First-principles data

1. Sc4Cu2ZnAl(11-20) surface (space group #166), 11.6 Å thin film: r²SCAN+rVV10 near-Fermi-level density of states (DOS, window half-width ≈ 0.2 eV) 0.795 states/eV per atom
2. Hf2Ta2CN3 (space group P-3m1), V substituting for Ta, 1 in 8: DFT-r2SCAN substitution energy 0.63 eV
3. SnSi6C7 (space group #146), neutral native carbon interstitial (C_i), periodic cell with 28 atoms: DFT-HSE06 computed maximum gap around the Fermi energy 1.026 eV, computed E_LUMO − E_HOMO 0.795 eV, net spin magnetization integrated over the cell 2 Bohr magnetons, maximum site-projected spin moment 0.305 Bohr magnetons
4. Zr2CoGa3 (space group P63/mmc): DFT-r2SCAN formation energy from the elements -0.52 eV/atom
5. ScTa4Fe5 (space group #123): DFT-r2SCAN near-Fermi-level density of states (DOS, window half-width ≈ 0.2 eV) 0.606 states/eV per atom, electron spin polarization in an energy window around EF 54.28 %, maximum site-projected spin moment 1.555 Bohr magnetons
6. Co4Pt5Zn (space group #123): PBEsol+DMFT largest long-lived d-shell local moment in the paramagnetic state 1.549 Bohr magnetons, maximum instantaneous local moment of a d shell 1.905 Bohr magnetons, mass enhancement m*/m 3.674
7. YLu3Si4 (space group #8): PET-MAD-S 1.6 (machine-learned potential) formation energy from the elements -0.85 eV/atom
8. ThPt2(0 0 1) surface (space group #139), 7.2 Å thin film: DFT-r2SCAN surface energy 1.18 J/m²
9. ε-MoO3, substitutional yttrium impurity at the molybdenum site (Y_Mo), site fraction 1/8: DFT (LDA) (remark: doubtful: it includes the strain energy of another functional's geometry) substitution energy 2.14 eV
10. CaGeTe2 (space group #6), substitutional boron impurity at the germanium site (B_Ge), site fraction 1/8: PBEsol0 computed E_LUMO − E_HOMO 0.936 eV, net spin magnetization integrated over the cell 1 Bohr magnetons, maximum site-projected spin moment 0.399 Bohr magnetons
11. CaScSb (space group #129), neutral xenon at an interstitial site (Xe_i), 24-site supercell, all Δμ = 0 relative to the elemental phases: DFT-HSE06 (remark: doubtful: it includes the strain energy of another functional's geometry) defect formation enthalpy ΔHf 5.50 eV
12. Ti2NbB4 (space group #71): DFT-r2SCAN near-Fermi-level density of states (DOS, window half-width ≈ 0.4 eV) 0.286 states/eV per atom
13. FeNi2 (space group P-62m), neutral Fe vacancy (site 2 of 2), 27-atom cell, Fe-rich: DFT-HSE06 (remark: doubtful: it includes the strain energy of another functional's geometry) defect formation enthalpy ΔHf 0.54 eV
14. SrPdSi3 (space group I4mm), Sn substituting for Si (5-fold site), 1 in 27: optB88-vdW near-Fermi-level density of states (DOS, window half-width ≈ 0.4 eV) 0.330 states/eV per atom
15. ZrOTe (space group #129), atomically thin sheet, 1-layer slab: HISS+SOC conduction band minimum below the vacuum level 4.18 eV
16. W5Ag2 (space group C2/m), (100) surface, 9.2 Å film: DFT-HSE06 (remark: doubtful: it includes the strain energy of another functional's geometry) surface energy 1.45 J/m²
17. K2NbCl6 (space group #164): DFT-r2SCAN lattice parameter along the a axis 6.924 angstrom, c lattice constant 5.796 angstrom, mass density 2.649 g/cm³, mean NN distance 2.638 angstrom, minimum nearest-neighbour distance 2.414 angstrom
18. CdZn3Se3Te(11-20) surface (space group #156), 10.3 Å thin film: DFT (LDA) conduction band minimum below the vacuum level 4.15 eV
19. CsAlSe2(1 1 0) surface (space group #40), 13.8 Å thin film: DFT-r2SCAN VBM depth below vacuum 5.16 eV
20. ZrNi2Si(10-10) surface (space group #194), 10.2 Å thin film: DFT (LDA) work function Φ 3.86 eV
21. Ta2PdS6 (space group #12), substitutional tellurium impurity at the sulfur site (Te_S) (site 2 of 3), site fraction 1/18: MS0 near-Fermi-level density of states (DOS, window half-width ≈ 0.4 eV) 0.099 states/eV per atom
22. Co2Pd2Ni5 (space group #12): DFT-PBEsol near-Fermi-level density of states (DOS, window half-width ≈ 0.4 eV) 1.236 states/eV per atom, electron spin polarization in an energy window around EF -66.58 %, G_VRH 98.48 GPa, VRH Young's modulus 257.3 GPa, maximum site-projected spin moment 1.858 Bohr magnetons, VRH Poisson's ratio 0.306
23. HfAgCuIn(1 1 0) surface (space group #216), 9.2 Å thin film: DFT-r2SCAN work function Φ 4.60 eV
24. ordered In0.5Al0.5P (space group #122): WC computed band gap Eg 1.60 eV; vs measured: In0.5Al0.5P (alloy, F-43m): smallest direct gap = 2.61 eV (film, 6e+17 carriers per cm³, p-type cladding layer in laser structure, photoreflectance)